Simulation summary

Task: estimate the HSE06+D3 result for AgCuAl2Te4 [P-4m2].
Answer: formation energy from the elements -0.38 eV/atom

Q: What does r²SCAN give for the (331) surface plane of Er2Pt [Fm-3m]?
A: The WF is 2.95 eV.

Q: What does r²SCAN give for OsSi [Pm-3m]?
A: The net magnetic moment μ is 0.00 Bohr magnetons per atom.

Q: What does r2SCAN+rVV10 give for Rb2AgSbCl6 [P21/c]?
A: The calculated energy band gap is 2.95 eV.

Q: What does r²SCAN give for CuBe2O2F [R-3m]?
A: The calculated energy band gap is 2.55 eV.

Task: estimate the r2SCAN+rVV10 result for Pb2Ti7SnO20 [P2/c].
Answer: density ρ 6.03 g/cm^3, energy relative to competing phases 8 meV per atom and E_coh per atom 6.13 eV/atom

Task: estimate the VASP (PBEsol) result for Si, doped with 10^16 cm⁻³ B, grown at 1200 °C.
Answer: log₁₀(p/cm⁻³) 16.25, solid solubility as log10(atoms/cm³) 20.22 and supersaturation of the dopant -1.50 eV

Task: estimate the r²SCAN result for hexagonal InGaO3 [P63/mmc].
Answer: effective mass of electrons 0.23 m_e

Q: What does G0W0 from r2SCAN, before the exciton give for CdCl2 [P-3m1]?
A: The calculated G₀W₀ quasiparticle gap (excitonic effects neglected) is 5.97 eV.

Task: estimate the r2SCAN+rVV10 result for NaSnN [P63mc].
Answer: formation energy from the elements -0.21 eV/atom

Q: What does r2SCAN+U give for NaNbMoO6 [Ima2]?
A: The net magnetic moment μ is 0.00 Bohr magnetons per atom.

Q: What does r2SCAN+rVV10 give for the (310) surface plane of WOSe2 [Cmme] (remark: perhaps lowered by a distortion)?
A: The E_surf is 0.15 J/m2.